Simulation summary

Cs2IrBrCl5 (space group I4mm) by r2SCAN+rVV10 → abs(C_Q) for Br 319 MHz, max. NQR freq. (Br) 159 MHz
Ir₂NiHf (space group P4/mmm) by r2SCAN meta-GGA → elastic modulus c11 406 GPa, elastic modulus c12 170 GPa, elastic modulus c13 207 GPa, elastic modulus c33 383 GPa, elastic modulus c44 170 GPa, elastic modulus c66 179 GPa
IrCr₂B₂ (space group Cmcm) by r2SCAN meta-GGA → maximum spin moment within an atomic sphere 2.25 μB, total energy of the lowest non-AM ordering minus that of the lowest AM ordering -105 meV per magnetic atom
RbSn2Cl5 (space group I4/mcm) by r2SCAN+rVV10 → effective mass of conduction electrons within the a–b plane 0.38 m_e